Computed values

## 2 ML of pseudomorphic Cu on Ru(0001)
r²SCAN+rVV10 results
remark: the added element's arrangement is assumed
d-band centre of top-layer Cu relative to the Fermi level: -2.33 eV

## Ni at the [1$\bar{1}$0] Σ19 (116) symmetric tilt grain boundary in bcc Mo, Mo-site substitution, d = 1.9 Å from the GB plane, GB area per solute 0.61 nm²
r²SCAN results
remark: this method missed its lab check
segregation energy from a substitutional site in bulk Mo (negative if bound): -1.41 eV

## P segregated to the coincidence interface between Mo(110) and TiN(001), one solute per 0.84 nm² of interface, lattice-matched at 12:10 surface cells with a 26.2° twist, mismatch strain of -1.9% and -4.1% taken up by TiN
PBEsol results
remark: the same calculation in r2SCAN missed its lab check; an idealized interface, with no sites tried inside the TiN; the fracture surfaces are metastable
Rice-Wang change in the work of separation per solute atom (negative if embrittling) (solute on the Mo fracture surface): -0.65 eV

## clean silver (111) surface, ordered monolayer of the thiol C6H5F9S (R-SH → RS* + ½ H2, R = 1H,1H,2H,2H-perfluorohexyl)
r²SCAN+rVV10 on rev-vdW-DF2 geometries results
remark: this kind of calculation missed its lab check; without the metal adatoms that real thiolates bind
packing density with the lowest energy per molecule (out of 2.32, 2.78 and 3.47): 2.32 molecules/nm²

## amorphous In-Ga-Zn oxide (In:Ga:Zn = 2:2:1), Zn atom (bonded to 4 O; 2.60 Å from the defect) at interstitial H (charge +1; as a hydroxyl; nearest metals Ga at 2.5 Å, Zn at 2.6 Å, In at 2.8 Å, In at 2.8 Å and In at 3.0 Å)
r²SCAN results
remark: not checked against measurements; a learned potential made the glass; without the cell's charged background, about 0.2 eV higher per unit of positive charge; with the core hole its sign may differ
initial-state Zn 1s binding-energy shift (relative to its element's mean in the defect-free film): 0.01 eV
initial-state Zn 1s binding-energy shift (relative to the same atom without the defect): 0.40 eV

## a (101) superlattice of rutile TiO2 and SnO2, 1 and 1 cation planes in turn, stress-free, space group Pc
PBEsol results
remark: not checked against measurements
lowest zone-center optical phonon (24-atom cell, no LO-TO splitting): 108 cm-1
highest zone-center optical phonon (24-atom cell, no LO-TO splitting): 765 cm-1

## gas-phase reaction SeH2 → Se + H2
ωB97M(2)//PBE0-D3(BJ) results
remark: not checked against measurements
reaction enthalpy at 298 K: 210.3 kJ/mol

## TiN (Fm$\bar{3}$m), freestanding 0.79-nm-diameter nanowire oriented along the [111] direction, 38 atoms/cell, cell formula Ti$_{19}$N$_{19}$
r²SCAN results
remark: magnetic here, unlike the bulk, perhaps spuriously
largest atomic magnetic moment: 0.42 μB
lowest atomic magnetic moment (negative if opposed to the largest): -0.02 μB
net sum of the atomic magnetic moments (per 38-atom cell): 4.00 μB

## gaseous CH2SH, name: sulfanylmethyl radical
ωB97X-D3(BJ) results
C-H bond length: 1.080 Å
C-S distance: 1.710 Å
S-H bond length: 1.338 Å

## *SiH$_{2}$OC(CF$_{3}$)(CHC(CF$_{3}$)(O)) dissociation to *hfac + *SiH$_{2}$ on Rh(211), hfac: hexafluoroacetylacetonate
harmonic transition-state theory on RPBE//rev-vdW-DF2 results
remark: further bonds break past the saddle
log10 of the forward rate constant in s⁻¹ (200 °C): 11.9
log10 of the forward rate constant in s⁻¹ (300 °C): 12.0
log10 of the forward rate constant in s⁻¹ (400 °C): 12.1
log10 of the backward rate constant in s⁻¹ (300 °C, per site at unit coverages): 6.5

## Cl⁻ production by DEA to gas-phase SiClBrI$_{2}$ with SiBrI$_{2}$ as the neutral fragment
B2GP-PLYP-D3(BJ)//ωB97X-D3(BJ) results
remark: not checked against measurements
thermochemical threshold energy at 0 K: 0.77 eV

## titanium–cesium neutral-atom pair in isolation, lowest state found, referenced to the free atoms
scalar-relativistic CCSD(T) results
remark: not checked against measurements
interaction energy (1.6 Å apart): 20.11 eV
interaction energy (1.8 Å apart): 9.728 eV
interaction energy (2 Å apart): 4.671 eV
interaction energy (2.2 Å apart): 2.272 eV
interaction energy (2.8 Å apart): 0.227 eV

## cubic InP (F$\bar{4}$3m), substitutional C on the In site
HSE06 results
remark: this method missed its lab check on levels
zero phonon line (hole capture at charge 0): 1.03 eV

## zinc blende AlN with Ca on 16.7% of the cation sites and V on 8.33% of the cation sites, stress-free, one quasi-random Al36Ca8V4N48 cell
r²SCAN+rVV10 results
volume per cation site: 22.94 Å³

## gaseous InMe2(O2CH), name: (formato)dimethylindium
ωB97M-V//ωB97X-D3(BJ) results
remark: not checked against measurements
vertical ionization energy: 9.90 eV
adiabatic ionization energy: 8.87 eV
adiabatic electron affinity (the anion is rearranged): 0.34 eV
anion vertical detachment energy (the anion is rearranged): 1.84 eV

## wurtzite GaN (P6$_{3}$mc), pair made of substitutional B on the Ga site and a H interstitial defect, charge +1, atom: N with 1 B at 1.52 Å and 3 Ga at 2.03 to 2.05 Å, 1.5 Å from the defect
r²SCAN ΔSCF results
remark: such values missed their lab check
core-level N 1s binding-energy shift (relative to the perfect crystal): 0.98 eV
initial-state part of the N 1s shift (relative to the perfect crystal): 0.94 eV
final-state (screening) part of the N 1s shift (relative to the perfect crystal): 0.04 eV

## alpha-quartz SiO$_{2}$, pair made of substitutional Ga on the Si site and substitutional P on the Si site, charge 0, atom: O with 1 P at 1.49 Å and 1 Ga at 1.90 Å, 1.5 Å from the defect
PBEsol ΔSCF on r²SCAN geometries results
remark: such values missed their lab check
core-level O 1s binding-energy shift (relative to the perfect crystal): 0.28 eV

## CaHfO$_{3}$ (perovskite), biaxially strained (111) film, ε = -2%, space group P21/c
r²SCAN+rVV10 results
remark: not checked against measurements
mean bond length of Ca: 2.420 Å
shortest bond of Ca: 2.292 Å
effective coordination number of Ca: 6.4
largest displacement of Ca from its ideal site: 0.31 Å
mean bond length of Hf: 2.070 Å
shortest bond of Hf: 2.059 Å

## gaseous TaF5(py)⁻, doublet, anion of: pentafluoro(pyridine)tantalum
ωB97X-D3(BJ) results
Hirshfeld spin population on the pyridine ligand: 0.85

## pristine RuAl(110), surface Al atom (bonded to 6 Ru and 2 Al, and to F of the adsorbate; 0.1 Å above the adsorbate-free surface's top heavy atom; one of 2 alike) beside intact adsorbed WF6, adsorbate coverage of 1.00 per nm²
PBEsol ΔSCF on r²SCAN+rVV10 geometries results
remark: its lab check passed, but had no case like this; partly dissociated, with a bond stretched by over 18%; its calibration, in a metal, may not carry over; at best metastable, as a reacted form is lower
core-level Al 2p3/2 binding energy (from the Fermi level, calibrated to one measured line): 72.44 eV

## hydroxylated m-HfO$_{2}$(001) (7.6 μ-OH per nm²), band of the symmetric Si-C stretch of CH3 bonded to Si (one mode per cell) at the reacting site after the step O-H* + SiMe3(NMe2) → O-SiMe3* + HNMe2, cell area 1.1 nm²
PBEsol results
remark: not checked against measurements; the product may have lower forms
infrared intensity (per cell, field normal to the surface): 0.2 km/mol

## m-ZrO$_{2}$ ($\bar{1}$11) slab in vacuum (P21/c, 6 cation layers), bare, doped with 1 Ge for Zr per 44 Å² cell, dopants in the outermost cation layer
PBEsol on r²SCAN+rVV10 geometries results
remark: the same calculation in r2SCAN+rVV10 missed its lab check
segregation energy from the film's middle (negative if favorable): -0.511 eV per Ge

## a-HfO$_{2}$/a-SiO$_{2}$ capacitor with TiN(001) top and bottom electrodes and an extra 1.7 O atoms per nm², interstitial N (2.1 Å into the amorphous HfO2 from the electrode's outer plane; nearest its centre are N at 0.0 Å, Ti at 1.9 Å and Hf at 2.1 Å) in a stack
PBEsol on r²SCAN geometries results
remark: atoms' shifts narrowly missed their lab check; one small model of the interface; includes a wider rearrangement of the stack
initial-state Ti 2p binding-energy shift caused by the defect (one atom 1.9 Å from the defect's centre): 0.21 eV
initial-state Hf 4f binding-energy shift caused by the defect (one atom 2.1 Å from the defect's centre, the lower in value of 2 sorts there): -0.51 eV
initial-state Hf 4f binding-energy shift caused by the defect (one atom 2.1 Å from the defect's centre, the higher in value of 2 sorts there): -0.15 eV
initial-state O 1s binding-energy shift caused by the defect (one atom 2.7 Å from the defect's centre): -0.32 eV
initial-state O 1s binding-energy shift caused by the defect (one atom 2.8 Å from the defect's centre): -0.49 eV
initial-state N 1s binding-energy shift caused by the defect (one atom 2.9 Å from the defect's centre, the lower in value of 2 sorts there): -0.41 eV

## gas-phase dissociative electron attachment e⁻ + AsCl2(OEt) → AsCl2 + OEt⁻
PBE0-D3(BJ)//ωB97X-D3(BJ) results
remark: not checked against measurements
thermochemical threshold energy at 0 K: 1.53 eV

## formation of [TeO(H$_{3}$SiO$_{4}$)(OH)$_{4}$]⁻ and H$_{2}$O from [TeO(OH)$_{5}$]⁻ and H$_{4}$SiO$_{4}$ in aqueous media, ligand, in any protonation state: silicate
LC-ωPBE-D3(BJ)/SMD//B3LYP-D4 with no outer waters results
remark: not checked against measurements, and ωB97M-V/SMD's mean absolute error on binding constants is 8.1 log units
log10 of the equilibrium constant at 25 °C: 3.3

## (110) SrTiO$_{3}$/CaTiO$_{3}$ perovskite SL, 1 + 1 cation planes per period, cell relaxed to zero stress, P42mc
r²SCAN+rVV10 results
remark: not checked against measurements
share of O in the valence band edge: 0.96
share of Ti in the conduction band edge: 0.94

## metathesis reaction TaBr$_{5}$ + SiH$_{2}$Cl$_{2}$ → TaBr$_{4}$Cl + SiH$_{2}$BrCl in the gas phase
ωB97X-D3(BJ) results
activation entropy at 298 K and 1 bar (from separated reactants, singlet path): -177.0 J/(mol K)
zero-point contribution to the activation enthalpy (from separated reactants, singlet path): 2.9 kJ/mol

## Ta-O hydrolysis step in acidic wet etching of Ta$_{2}$O$_{5}$ (modeled by the TaO(OH)$_{2}$-OTaO(OH)$_{2}$ cluster) with aqueous H$_{3}$O⁺, no further explicit waters, etchant at 1 mol/L, hydrolysis
ωB97M-V/C-PCM//B3LYP-D4 results
remark: this method missed its lab check; includes the metal's uptake of water; the metal may hold too few waters; with so few waters the separated reactants lie too high, so the etchant seems too reactive; forms with a further bridge, which can be much lower, were left out
Gibbs energy of the reactant complex relative to the separated reactants (25 °C): -92.2 kJ/mol
Gibbs energy of the transition state relative to the separated reactants (Ta-O breaks, 25 °C): -3.6 kJ/mol
Gibbs energy of the product complex relative to the separated reactants (25 °C): 16.3 kJ/mol

## InGaZnO$_{4}$ (P2/m), pair made of substitutional Sn on the In site and an In vacancy, Ga and Zn ordered in rows, charge -1, spin 1/2, on the In site with 6 O at a mean 2.19 Å and the In site with 6 O at a mean 2.19 Å, about C1 symmetry, nucleus: Zn with 5 O at 1.97 to 2.20 Å, 2.02 Å from the atom with the most spin
DD-PBE0 on HSE06 geometries results
quadrupole coupling eQVzz/h of ⁶⁷Zn: -7.90 MHz
net spin on the atom (in its Voronoi cell): 0.006 electrons

## substitutional nitrogen impurity (N_O) in amorphous In$_{2}$O$_{3}$, at an O site with original In–O bond lengths of 2.09, 2.10 and 2.17 Å, E$_{F}$ at the CBM, referenced to ½N$_{2}$ and ½O$_{2}$
DD-PBE0 results
remark: a learned potential made the glass; not checked against measurements, and a related check on crystals missed; one site in one model
formation energy (charge +1): 5.74 eV
formation energy (charge -1): 4.50 eV

## the Si vacancy on Si-terminated C49 TiSi2(110), top atoms shifted to the lowest form found in the cut's own cell
PBEsol results
remark: not checked against measurements; its lowest form is 2 × Si vacancy plus Si adatom; uses lower magnetic states in which it wasn't relaxed; another, rearranged cut of this plane is lower; this form of the face wouldn't be stable in equilibrium
effective formation energy (against the bulk, stoichiometric crystal at 300 °C): -0.24 eV

## NbPd$_{2}$ (Immm)
r²SCAN + Boltzmann transport results
remark: this method missed its lab check
electron mean free path at 295 K, as ρλ over the phonon-limited resistivity (along a): 6.17 nm
electron mean free path at 295 K, as ρλ over the phonon-limited resistivity (along b): 7.67 nm
electron mean free path at 295 K, as ρλ over the phonon-limited resistivity (along c): 7.52 nm
current-weighted electron mean free path at 295 K (along a): 7.69 nm
current-weighted electron mean free path at 295 K (along b): 8.15 nm
current-weighted electron mean free path at 295 K (along c): 8.59 nm